Simulation summary

When PdAu5Zn4 (Cmmm, no. 65) is calculated with DFT-PBEsol, the frequency of the lowest Γ-point optical mode (negative values denote imaginary frequencies) is 60.75 cm^-1.
We ran HISS on fluorite-type AuIn2 (+0.75% [111] uniaxial strain) and found that its mean density of states in a window of roughly ±0.2 eV centred on E_F is 0.293 states/eV per atom and its average Fermi velocity is 14.25 10⁵ m/s.
When TlYbBr3 (Pm-3m, no. 221) is calculated with DFT-r2SCAN (remark: 4f levels left out), the G_H is 12.86 GPa, the VRH Young's modulus is 33.36 GPa, the stiffness matrix element C11 is 62.93 GPa, the stiffness matrix element C12 is 9.68 GPa and the stiffness matrix element C44 is 7.52 GPa.
When UPt4Cd (F-43m, no. 216) is calculated with rVV10 (remark: not the ground state), the mean density of states in a window of roughly ±0.2 eV centred on E_F is 1.426 states/eV per atom, the spin polarization P close to the Fermi level is 66.07 % and the largest atomic spin magnetic moment is 1.979 Bohr magnetons.
We ran DFT-PBEsol on Lu2S2Te (P-3m1, no. 164) and found that its cell volume per atom is 24.4 A^3/atom.
We ran DFT-r2SCAN on CoNiIn12 (I4/mmm, no. 139) ((110) plane strained biaxially by +1.5%) (remark: doubtful) and found that its ΔE vs. the undeformed cell is 2.994 meV/atom.
We ran SevenNet-0 (machine-learned potential) on SrBiPO6 (P312, no. 149) and found that its compression modulus is 90 GPa.
We ran DFT-HSE06 on Sn2CdHgSe4 (P2/m, no. 10) and found that its mean density of states in a window of roughly ±0.2 eV centred on E_F is 0.122 states/eV per atom.